When an ordered monolayer of the thiol C12H26S (R-SH → RS* + ½ H2, R = dodecyl) on pristine NiAl(110) (4.33 molecules per nm², 1 per cell) is calculated with BEEF-vdW on rev-vdW-DF2 geometries (remark: this kind of calculation missed its lab check; such changes were mostly too negative), the work-function modification Δϕ due to the coating is -1.21 eV.